CsCl-type InLa (Pm-3m); HSE06; N(E) within ~0.2 eV of EF 0.323 states/eV per atom; mean Fermi velocity ⟨vF⟩ 5.256 10⁵ m/s; VRH shear modulus G 25.53 GPa; VRH Young's modulus 65.67 GPa; C11 66.09 GPa; C12 43.82 GPa
AlZn2Au4 (I4/mmm), +2.4% biaxial strain parallel to (001); r2SCAN (remark: doubtful); strain-induced change in total energy 3.533 meV per atom
LaBaPSe (R3m); MACE-MPA-0+D3(BJ) (machine-learned potential); C44 40.87 GPa; isotropic Poisson ratio (VRH) 0.259; longitudinal sound speed in the polycrystalline material 4.412 km/s; S-wave velocity of the polycrystalline material 2.517 km/s; θD from elastic constants 264.4 K
Cd2Hg2SeTe3 (P3m1); MACE-MPA-0 (machine-learned potential); lowest zone-centre optic mode frequency (negative when imaginary) 20.28 cm-1
PdPt3Si4 (Cc); HISS; N(E) within ~0.4 eV of EF 0.192 states/eV per atom
Na3InCl6 (R3), at 2 GPa; PBEsol; computed bandgap energy 3.8 eV
ordered Ti4Mo0.5W0.5Ir3 (I4/mmm); r2SCAN; atomic volume 15 Å³ per atom
Al5Cu2NiIr2 (Cm); PET-OMAD-S (machine-learned potential); atomic volume 14 Å³ per atom
ordered GaSe0.2S0.8 (Immm); r2SCAN; formation enthalpy -0.4 eV per atom
Sc2YLaO6 (P4/mmm); GW (G0W0 from HSE06); computed smallest direct gap 4.217 eV
IrTa7 (Im-3m); PET-OMat-S (machine-learned potential); VRH shear modulus G 62.14 GPa; VRH Young's modulus 169.9 GPa; C11 306.7 GPa; C12 167.0 GPa; C44 57.47 GPa; isotropic Poisson ratio (VRH) 0.367
BNH5Cl (Cmc21); HLE17; median optical excitation energy 12.50 eV